Computed values

## interstitial H in amorphous In-Sn-Zn-O with an In:Sn:Zn atomic ratio of 1:1:1, per-site values, averaged
HISS results
remark: a learned potential made the glass; not checked against measurements; some of its traps are shallow in r2SCAN, and may ionise in a larger cell
transition level below conduction band (+1/-1): -0.53 eV
transition level below conduction band (+1/-1, after any downhill hop at each charge): -0.56 eV

## interstitial H in amorphous In-Sn-Zn-O with an In:Sn:Zn atomic ratio of 4:1:1, S6 (150-atom structural model)
DD-PBE0 results
remark: a learned potential made the glass; not checked against measurements
transition level below conduction band (+1/-1, between each charge's most stable site, counting only the hydride at -1): -1.22 eV
transition level below conduction band (+1/-1, between each charge's most stable site): -0.71 eV

## a-InGaZnO (In:Ga:Zn = 1:1:4) with one O atom replaced by Cl, O site originally coordinated by two Zn at 1.91 and 1.92 Å and one In at 2.08 Å
HISS results
remark: a learned potential made the glass; not checked against measurements; one site in one model; one of its charges may have a lower form; includes a lasting rearrangement of the glass
transition level below conduction band (+1/-1): -0.65 eV

## O-site vacancy in 5:1 In:Mg amorphous oxide (cation atomic ratio), avg. of 5 O sites, NN = 4 In
hybrid DFT (HSE06) results
remark: a learned potential made the glass; not checked against measurements; the RPA puts such levels lower in energy; leaves out sites that trap nothing; some of its traps are shallow in r2SCAN, and may ionise in a larger cell
transition level below conduction band (+2/0): -0.79 eV
transition level below conduction band (+2/0, after any downhill hop at each charge): -0.93 eV